r²SCAN+D3(BJ) gives a sheet of RhSeI [P21/m] (2 layers) an ionization energy of 5.3 eV.
HSE06 predicts that a neutral C self-interstitial in tetragonal CInScTi2 [No. 123] (30-site supercell, all Δμ = 0 relative to the elemental phases) (remark: doubtful: it includes the strain energy of another functional's geometry) has a formation energy of -0.7 eV.
r2SCAN predicts that a neutral vacant Ta site (site 1 of 2) in tetragonal C4Ta3Zr [No. 139] (40-site supercell, all Δμ = 0 relative to the elemental phases) (remark: doubtful) has a formation energy of 4.7 eV.
LDA predicts that a Ga-on-Tl substitution in tetragonal AuS2Tl [No. 127] (1/8 substitution) (remark: doubtful: it includes the strain energy of another functional's geometry) has a substitution energy of 0.6 eV.
PBEsol+DMFT gives tetragonal Fe3Pt2 [No. 139] a computed band gap of 0.0 eV.
HSE12s gives tetragonal Pd4Si2Sr [No. 136] a density of states within about 0.4 eV of the Fermi level of 0.389 states/eV per atom.
HSE06 gives the (010) surface of SnGe4C [Cm] (3.8 Å film) an electron affinity of 3.8 eV.
MACE-MPA-0 (machine-learned potential) predicts that a (101)-oriented tetragonal Ge3Hf4Mo surface [No. 140] (d_slab = 9.3 Å) has a surface energy of 1.8 J/m2.